Formula & Space group & Case & Theory & Remark & Result \\
\hline
polar orthorhombic (Pca21) ZrO2 with Sr on 6.25% of the cation sites and compensating vacancies on 3.12% of the O sites & - & (111) film at -2% biaxial strain, one quasi-random Zr30Sr2O62 cell, lowest unconstrained path found for polarization reversal in 32 formula units & HSE06 on r2SCAN+rVV10 geometries & not checked against measurements; the path passes a structure below both polar states & energy barrier for polarization reversal 23.8 meV per formula unit \\
reaction Pt(CH2CHCH2)2* → Pt(CH2CHCH2)* + CH2CHCH2* on Si-terminated PtSi(011) (axes b < a < c) precovered with 5.7 I per nm² & - & A = 1.58 nm² & r2SCAN+rVV10//rev-vdW-DF2 & the same calculation in rev-vdW-DF2 missed its lab check on clean surfaces' barriers; the layer rearranges into a higher form than its reference, and a lower one may exist & transition-state energy referenced to the vapour-phase reactant -0.55 eV; transition-state destabilization relative to the clean surface, both energies referenced to the gas (positive = less stable) 3.33 eV \\
slab of Si$_{0.5}$Ge$_{0.5}$(100)-(2×1) with one Cl at each end of every surface dimer & - & one impact of a neutral 15 eV Ar atom, incident along the surface normal, aim point 0.1 Å from the topmost Si, trajectory 0.64 Å from Cl (1.9 Å above the top) and 0.10 Å from a top Si, T = 0 K, depth measured down from the topmost host atom (negative above) & r2SCAN molecular dynamics & one trajectory, not a mean & E$_{k}$(slab) after 476.3 fs 4.05 eV \\
α-Al2O3 & R-3c & interstitial Cu, net spin 1 μB at charge +2 and 0 μB at charge +1 & r²SCAN & such values missed their lab check & E(q = +2, R$_{eq}$ of q = +1) − E(q = +2, R$_{eq}$ of q = +2) 1.34 eV; Huang-Rhys parameter for charge state +2, from the relaxed geometry of charge state +1 17; effective harmonic phonon energy of the q = +2 potential energy curve in the +2/+1 configuration coordinate diagram 70 meV; E(q = +1, R$_{eq}$ of q = +2) − E(q = +1, R$_{eq}$ of q = +1) 1.40 eV; Huang-Rhys parameter for charge state +1, from the relaxed geometry of charge state +2 18; effective harmonic phonon energy of the q = +1 potential energy curve in the +2/+1 configuration coordinate diagram 70 meV \\
gaseous InFI & - & name: fluoroiodoindium & binary-encounter-Bethe (BEB) theory on G0W0 levels//ωB97X-D3(BJ) & not checked against measurements & electron energy at the ionization cross section maximum 70 eV \\
hydroxylated α-cristobalite SiO$_{2}$(101) (single silanols, 4.9 OH/nm²) & - & band of the O-H stretch of OH bonded to Si (2 modes per cell) at the reacting site after the step O-MoOCl3* + H → O-MoOCl2* + HCl (earlier: MoOCl4 binds at O-H and loses Cl as HCl), simulation cell of 1.6 nm² & r2SCAN+rVV10 & such values missed their lab check in r2SCAN+rVV10; the product may have lower forms & harmonic vibrational frequency (intensity-weighted average) 3780 cm-1; anharmonic wavenumber ν̃_anh (Morse approximation) 3593 cm-1; harmonic frequency of the deuterated isotopologue (D replacing H) 2753 cm-1 \\
amorphous GaZnO_x (Ga/Zn = 2/1) & - & Zn atom (neighbours O at 2.01, 2.01, 2.01 and 2.01 Å; nearest metal Zn at 2.72 Å; 6.38 Å from the defect) at an O vacancy holding one H (charge 0; as H on metal; the missing O was bonded to 2 Ga and 1 Zn; nearest metals Ga at 1.8 Å, Ga at 1.9 Å, Zn at 3.3 Å, Ga at 3.3 Å and Ga at 3.3 Å) & r²SCAN & not checked against measurements; a learned potential made the glass; the structure isn't a minimum in HSE06; it may ionize in a larger cell; the isotropic part lacks core polarization; this form is never the stable one in HSE06 & isotropic part of the ⁶⁷Zn hyperfine interaction 26.8 MHz; principal value of A(⁶⁷Zn) with the smallest magnitude 26.3 MHz; intermediate-magnitude ⁶⁷Zn A-tensor principal component 26.5 MHz; principal ⁶⁷Zn HFCC (largest in magnitude) 27.7 MHz \\
one additional N atom incorporated in an amorphous Ru$_{37}$Ta$_{37}$N$_{26}$ matrix & - & in one cell, at the highest saddle of the easiest endless path, with nearby atoms Ru 1.90, Ru 1.90, Ru 2.13, Ta 2.15, Ta 2.46 Å away, without zero-point energy & r²SCAN & not checked against measurements; exchange with the host's own atoms wasn't searched, and may be easier; for H in metallic glasses such barriers are mostly above the measured ones; a learned potential made the glass & per-atom activation energy of the permeation coefficient with N$_{2}$ gas as the reference state 0.85 eV; activation energy for diffusion 1.91 eV \\
amorphous GaZnO_x (Ga/Zn = 1/2) & - & Ga atom (neighbours O at 1.74, 1.76 and 1.79 Å; nearest metal Zn at 3.02 Å; 2.45 Å from the defect) at an O vacancy (charge +2; the missing O was bonded to 1 Ga and 2 Zn; nearest metals Zn at 2.4 Å, Ga at 2.4 Å, Zn at 3.0 Å, Zn at 3.2 Å and Zn at 3.5 Å) & r²SCAN & such values missed their lab check; a learned potential made the glass & ⁷¹Ga quadrupole coupling constant (C_Q) 66.9 MHz; asymmetry parameter η of the electric field gradient tensor 0.23 \\
AlSb & F-43m & Sr on Al's site & DD-RSH-CAM & spin-orbit coupling matters here, and is left out; this method missed its lab check & acceptor ionization energy (0/-1) 0.61 eV; trap depth E$_{c}$ − E$_{t}$ (0/-1) 1.18 eV \\
hydroxylated MgO(111) with 13.1 OH per nm² in bridging sites & - & etch step *Mg + *OH + HCl(g) + H2O(g) → *Mg-Cl + H2O(g) + H2O(g) (HCl turning OH into H2O, with H2O as the proton's relay), in-plane cell area of 0.91 nm² & r2SCAN+rVV10 & - & length of the new magnesium–chlorine bond in the reaction product 2.62 Å \\
hexagonal La2O3 & P-3m1 & Ge on La's site, net spin 1 μB at charge 0 and 0 μB at charge -1, in a metastable form at charge 0 & HSE06 & one charge is never the lowest (negative U); the host also self-traps holes; such values missed their lab check & FWHM at 0 K of the luminescence from hole capture by a centre of charge -1 0.49 eV \\
a-HfO$_{2}$ (6.7 OH/nm²) & - & surface Hf atom (bonded to 6 O, and to O of the adsorbate; 3.1 Å below the adsorbate-free surface's top heavy atom) beside reacted BuPO3H2 (split into C4H10O3P (on Hf) and H (on O)), surface coverage 0.42 nm⁻² & r2SCAN ΔSCF on r2SCAN+rVV10 geometries & its lab check passed, but had no case like this; one small patch, and a learned potential made the glass; other products may be lower; less sure for a transition metal in a compound & Hf 4f7/2 relative binding energy (substrate line set to zero) 0.51 eV; initial-state term of ΔE$_{B}$(Hf 4f7/2) relative to the substrate line 0.39 eV; final-state term of ΔE$_{B}$(Hf 4f7/2) relative to the substrate peak 0.12 eV \\
bixbyite indium(III) oxide & Ia-3, No. 206 & osmium dopant on an indium site, charge +3, spin 1, on the In site with 6 O at a mean 2.19 Å, about C2 symmetry, nucleus: In with 6 O at 2.10 to 2.34 Å, 3.41 Å from the atom with the most spin, mean of 2 alike & PBEsol on HSE06 geometries & the isotropic part lacks core polarization & Fermi contact hyperfine parameter a of ¹¹⁵In 90.5 MHz; ¹¹⁵In dipolar hyperfine coupling T (A∥ = A$_{iso}$ + 2T) 4.28 MHz \\
Cu(100) with a top layer of composition Cu0.75Bi0.25 & - & - & RPBE & the added element's arrangement is assumed & WF 3.93 eV \\
wurtzite gallium(III) nitride & P6$_{3}$mc, No. 186 & manganese dopant on a gallium site adjacent to interstitial nitrogen, charge -1, Cs symmetry, local vibrational mode: the 3rd highest of 3, in a phonon gap & r²SCAN & - & fractional contribution to the kinetic energy of the mode from one nitrogen atom located 1.43 Å from the defect nitrogen 0.41; mode kinetic energy fraction on the defect N 0.35; squared amplitude of the normalized mass-weighted eigenvector on a Mn atom 1.92 Å from the defect N 0.05; polar angle θ of the displacement relative to c (defect N) 31 ° \\
gaseous Ge(hmds)2 & - & name: bis(bis(trimethylsilyl)amido)germanium & ωB97M-V without VV10//ωB97X-D3(BJ) & - & dipole moment μ 0.18 D \\
Pca21-phase HfO$_{2}$ with calcium on 3.12% of its cation sites, 1.56% of its O sites vacant to compensate and a further 3.12% vacant without compensation & - & fully relaxed, single Hf$_{31}$CaO$_{61}$ SQS & r2SCAN+rVV10 & not checked against measurements & unit-cell edge length a 5.235 Å; unit-cell dimension along the b axis 5.015 Å; unit-cell edge c 5.049 Å \\
gas-phase oxidative insertion of Rh(Me-amd)(CO)$_{2}$ into CH$_{3}$OH to form RhH(Me-amd)(CH$_{3}$O)(CO)$_{2}$ & - & Me-amd: N,N'-dimethylacetamidinate & ωB97X-D3(BJ) & - & molar activation entropy from infinitely separated reactants along the singlet reaction path at 1 bar and 298 K -168.9 J/(mol K); ΔZPVE from the separated reactants to the singlet TS -7.2 kJ mol⁻¹ \\
4H-silicon carbide & - & aluminum dopant on a silicon site adjacent to a silicon-on-carbon antisite, 4H polytype, charge 0, spin 1/2, on the quasi-cubic site of C and the quasi-cubic site of Si, about C3v symmetry, nucleus: C with 4 Si at 1.92 to 1.93 Å, 4.9 Å from the atom with the most spin & HSE06 & - & ¹³C hyperfine tensor eigenvalue with the smallest absolute value 11.6 MHz; A(¹³C) principal value (second largest in magnitude) 11.6 MHz; largest-magnitude principal value of the ¹³C hyperfine tensor 12.2 MHz; core spin-polarisation contribution to the ¹³C Fermi contact term 0.35 MHz \\
bare RuAl(110) & - & ordered monolayer of the carboxylic acid C13H10O2 (R-COOH → RCOO* + ½ H2, R = biphenyl-4-yl) & rev-vdW-DF2 & this kind of calculation missed its lab check; r2SCAN+rVV10's magnetism here may be an artefact & grafting density that minimizes the energy per molecule (candidates 3.19 and 3.99) 3.99 molecules/nm² \\
decomposition of surface-bound CH$_{3}$CH$_{2}$OH to surface-bound CH$_{3}$CHOH and H on Ru(0001) with 2.0 coadsorbed CH$_{2}$CHCHCH$_{2}$ per nm² & - & A = 1.02 nm² & harmonic transition-state theory on optB88-vdW//rev-vdW-DF2 & the same calculation in rev-vdW-DF2 missed its lab check on clean surfaces' barriers & log10 k$_{fwd}$ (s⁻¹) at 200 °C 4.7; log10 k$_{fwd}$ (s⁻¹) at 300 °C 6.0; log10 k$_{fwd}$ (s⁻¹) at 400 °C 7.0; log10 of the site-normalized backward rate constant in s⁻¹ at unit coverages, 300 °C 5.3 \\
rock salt ZnS with Cd on 41.7% of the cation sites & - & stress-free, one quasi-random Zn28Cd20S48 cell & r2SCAN+rVV10 & not checked against measurements & unit-cell edge length a 5.306 Å \\
Ge(001)-(2×1):H surface, apart from the reacting sites & - & reaction CH3* + H* → CH4(g) (recombinative desorption) at facing atoms of two dimer rows (Ge-CH3 and Ge-H), surface supercell of 2.56 nm² & r2SCAN+rVV10 & - & zero-point vibrational energy correction to the barrier height -0.07 eV; zero-point vibrational contribution to the energy of reaction to the separated products 0.02 eV \\
rutile stannic oxide & - & scandium dopant on a tin site, charge 0, spin 1/2, about Cs symmetry, nucleus: Sn with 6 O at 2.06 to 2.08 Å, 4.8 Å from the atom with the most spin, mean of 2 alike & r2SCAN on HSE06 geometries & - & integrated spin magnetization in the atom's Voronoi volume 0.000 electrons \\
clean Mo(110) & - & C atom (in C10H24N3W; bonded to N and 3 C; one of 2 alike) of reacted W(NtBu)2(NMe2)2 (split into C10H24N3W (on Mo) and C2H6N (on Mo)), surface coverage 0.65 nm⁻² & PBEsol ΔSCF on r2SCAN+rVV10 geometries & not checked against measurements; other products may be lower & core-level C 1s binding-energy shift (relative to C bonded to N and 3 C in gaseous W(NtBu)2(NMe2)2, after adding the adsorbate-free surface's work function) -0.19 eV \\
β-silicon nitride & P6$_{3}$/m, No. 176 & aluminum dopant on a silicon site adjacent to a boron dopant on a silicon site, charge -1, spin 1/2, about Cs symmetry, nucleus: N with 3 Si at 1.73 to 1.75 Å, 2.84 Å from the atom with the most spin, mean of 2 alike & HSE06 & - & isotropic ¹⁴N hfcc 4.51 MHz; ¹⁴N dipolar HFCC A$_{dip}$ (A∥ = A$_{iso}$ + 2A_dip) 3.70 MHz; ¹⁴N nuclear quadrupole coupling constant -1.72 MHz; η$_{Q}$ 0.06; integrated spin magnetization in the atom's Voronoi volume 0.062 electrons; local s-channel spin population (PAW-sphere projection) 0.002 electrons \\
the aqueous cleavage of the Si-O bond of Si(OSiH3)(OH)2-OSiH3 (a cluster model of SiO2) by OH⁻ & - & 1 further explicit water, etchant at 1 mol/L, associative path & ωB97M-V/SMD//B3LYP-D4 & this method missed its lab check; with so few waters the barrier may be far off & ΔG‡(25 °C, largest rise from reactants or any earlier minimum) 51.6 kJ mol⁻¹; log10 of the reaction rate per bond in 1/s from the Eyring equation at 25 °C with 1 M etchant 3.8; dilute-limit log k at 25 °C (k = second-order Eyring rate constant per bond in M⁻¹ s⁻¹) 9.3 \\
clean AlN(000-1) with a 2×2 Al-adatom reconstruction & - & neutral Sb atom on N's site, surface supercell of 1.00 nm² & RPBE//r2SCAN+rVV10 & r2SCAN+rVV10 missed its lab check; includes a rearrangement of the surface & segregation energy from the fifth atomic layer to a top-layer site that bears an adatom (negative if favourable) -6.03 eV; ΔE$_{seg}$, 5th atomic layer → threefold outermost-layer site (< 0 if favourable) -5.53 eV; segregation energy E$_{seg}$ in the third atomic layer relative to the fifth (negative if favourable) -2.69 eV \\
γ-InSe (R3m) with Br on 3.12% of the Se sites (5.3×10²⁰ cm⁻³) & - & bulk layered crystal, periodic array of neutral dopants, site beside 3 In (in its layer's upper half, along z), at the undoped r2SCAN+rVV10 lattice, site symmetry 3m, no spin-orbit coupling & TASK on r2SCAN+rVV10 geometries & the same calculation in HSE06 missed its lab check; another form is close in energy, and other methods may prefer it & rigid-band blue shift of the absorption edge of the undoped host at the same electron density 0.831 eV; optical mass m$_{opt}$ of the unperturbed host bands filled to the same electron concentration 0.398 m₀; unscreened plasma energy E$_{p}$ for an equal density of conduction electrons in the frozen band structure of the undoped crystal 1.36 eV \\
reaction Ni(Me-amd)2* → Ni(CH3NC(CH3)NCH2)(Me-amd)* + H* on Al/Ni-terminated NiAl(110) precovered with 11.0 H per nm² & - & 1.64 nm² cell, Me-amd: N,N'-dimethylacetamidinate & optB88-vdW//rev-vdW-DF2 & the same calculation in rev-vdW-DF2 missed its lab check on clean surfaces' barriers; the clean surface was searched harder than the layer & transition-state destabilization relative to the clean surface, both energies referenced to the gas (positive = less stable) 0.63 eV \\
the reaction SiH3N(CH3)2* → N(CH3)2* + SiH3* on Si-terminated tetragonal MoSi2(112) precovered with 1.8 C6H6 per nm² & - & 1.65 nm² cell & harmonic transition-state theory on optB88-vdW//rev-vdW-DF2 & the same calculation in rev-vdW-DF2 missed its lab check on clean surfaces' barriers; the barrier may be too high, as the path starts above the reactants' lowest state; the surface itself rearranges; any barrier to entering the layer is left out; may be too fast, as any rise to the separated fragments isn't counted & log10 of the reactive sticking coefficient at 300 °C, neglecting site blocking by the layer -8.4 \\